Simulation summary

compound, symmetry, case, theory, remark, result
SrAl2TiO6, R32, 7.5 GPa, PBE+U, -, directionally averaged hole effective mass (harmonic mean) 1.381 m0
WVO4, Cmmm, -, PET-OMat-S (machine-learned potential), doubtful: it relaxed to a cell whose proportions differ from the given one's by over 8%, lowest zone-center optical phonon frequency (negative if imaginary) 153.7 cm^-1